compound  symmetry  case  method  substitution energy [eV]
ZnCdS2  R3m, no. 160  substitutional Al impurity at the Zn site (site 2 of 2), 1/8 substitution  r²SCAN  0.81
Ti3C2Si  P63/mmc  As substituting for Si, 1 in 8  GGA-PBEsol  -0.25